Calculations on the (11-20) surface of CuZnS2 (P3m1) (9.4 Å film) with r²SCAN (remark: doubtful: it includes the strain energy of another functional's geometry) yield a γ_surf of 0.52 J/m^2.
Calculations on the (010) face of ordered PtGe0.5Si0.5 (#26) (18.0 Å thick) with GGA-PBEsol yield a γ_surf of 1.93 J/m^2.
With PW91, we obtain for the (110) face of chalcopyrite InCuSe2 (#122) (4.2 Å thick) (remark: doubtful: it includes the strain energy of another functional's geometry) a γ_surf of 0.29 J/m^2.
With revTPSS, we obtain for the (001) face of SnS2 (#227) (7.8 Å thick) (remark: doubtful: it includes the strain energy of another functional's geometry) a γ_surf of 0.34 J/m^2.
Calculations on the (110) face of NiPdFeMn (#99) (7.6 Å thick) with SevenNet-0 (machine-learned potential) yield a γ_surf of 1.21 J/m^2.
Calculations on the (100) face of ordered Ga0.5Al0.5N (#31) (4.8 Å thick) with GGA-PBE yield a γ_surf of 2.02 J/m^2.
Calculations on the (10-10) face of Ni2Pd (#164) (9.1 Å thick) with GGA-PBE yield a γ_surf of 1.72 J/m^2.
Calculations on the (11-20) face of TiBeCTe (#160) (6.7 Å thick) with GGA-PBEsol (remark: doubtful: the cells may differ in a second way, such as a distortion that only some of them made, so their differences needn't come from the stated change) yield a γ_surf of -0.56 J/m^2.